Computed values

We ran r2SCAN meta-GGA on Li2NiSn3O8 (R-3m, #166) (remark: the magnetic order is undecided) and found that its maximum local magnetic moment is 1.65 μB and its net magnetization is 0.14 T.
When Fe3Co4Si (I4/mmm, #139) is calculated with GGA-PBEsol, the maximum local magnetic moment is 2.70 μB, the net magnetization is 1.85 T, the absolute value of the spin polarization at E_F is 45 % and the energy by which FM order is favored over the best competing order is 89 meV per magnetic atom.
We ran r2SCAN meta-GGA on NaSr2Nb2O7 (I4/mmm, #139) and found that its maximum local magnetic moment is 0.15 μB, its net magnetization is 0.04 T, its absolute value of the spin polarization at E_F is 48 % and its energy by which FM order is favored over the best competing order is 8 meV per magnetic atom.
When ErFe3Co2 (P6/mmm) is calculated with r2SCAN meta-GGA (remark: 4f moments left out), the maximum local magnetic moment is 2.82 μB, the net magnetization is 1.48 T, the absolute value of the spin polarization at E_F is 51 % and the energy by which FM order is favored over the best competing order is 124 meV per magnetic atom.